Computed values

formula, space group, case, theory, remark, result
CaZnP, C2/m, "(100) surface, 9.6 Å film", r2SCAN, -, mean distance to the nearest neighbour 2.585 Å; distance between the film's outermost nuclei 7.519 Å; shortest distance between two atoms 2.399 Å
MoPt2, Immm, "(001) surface, 16.5 Å film", r2SCAN, -, mean distance to the nearest neighbour 2.714 Å; distance between the film's outermost nuclei 15.06 Å; shortest distance between two atoms 2.688 Å
AsNbO4, P-1, "atomically thin sheet, 1L", HSE06+D3, -, mean distance to the nearest neighbour 1.808 Å; height between the outermost atoms 4.136 Å; lattice constant a 6.412 Å; lattice constant b 7.901 Å
AgPd4Ca5(101) slab, P4/mmm, 13.7 Å thick, r2SCAN, -, mean distance to the nearest neighbour 2.930 Å; distance between the film's outermost nuclei 13.02 Å; shortest distance between two atoms 2.793 Å
Pt4NiAu, P4/mmm, "(110) surface, 7.8 Å film", r2SCAN, -, mean distance to the nearest neighbour 2.658 Å; distance between the film's outermost nuclei 6.217 Å; shortest distance between two atoms 2.536 Å
Pd7V(100) slab, I4/mmm, 3.9 Å thick, r2SCAN, -, mean distance to the nearest neighbour 2.509 Å; distance between the film's outermost nuclei 3.243 Å; shortest distance between two atoms 2.353 Å
NbTaHf(11-20) slab, P3m1, 4.7 Å thick, r2SCAN, -, mean distance to the nearest neighbour 2.666 Å; distance between the film's outermost nuclei 2.360 Å; shortest distance between two atoms 2.609 Å
Fe5Mn3(11-20) slab, R-3m, 6.1 Å thick, PBEsol, doubtful, mean distance to the nearest neighbour 2.365 Å; distance between the film's outermost nuclei 4.898 Å; shortest distance between two atoms 2.328 Å